| crystal | space group | case | method | result |
|---|---|---|---|---|
| AlBN2 | Cm | under biaxial strain of -0.75% in the (001) plane | r²SCAN+rVV10 | longest distance from N to its first shell of neighbours 1.501 Å; strain normal to the (001) plane 0.218 % |
| ordered Sc0.25In0.5Al0.25N | Cmmm | uniaxially strained by -2% along [001] | r2SCAN meta-GGA | longest distance from N to its first shell of neighbours 2.392 Å; mean transverse strain 0.459 % |
| Sr6AsN | C2/m | uniaxially strained by -1% along [100] | r2SCAN meta-GGA | longest distance from N to its first shell of neighbours 2.678 Å; mean transverse strain 0.413 % |
| Al2B3N5 | Imm2 | pressure: 6 GPa | r2SCAN meta-GGA | longest distance from N to its first shell of neighbours 1.652 Å; change in volume -1.954 % |